DFT results

Cs2 O4 Pa1 in I4/mmm by r2SCAN -> O 2p orbital occupancy per atom 4.7, normalized first moment of the occupied O 2p projected density of states about E_F -1.73 eV
BiMgAtO6 in P312 by r2SCAN -> O 2p orbital occupancy per atom 5.0, occupied O 2p band centre relative to the VBM -2.75 eV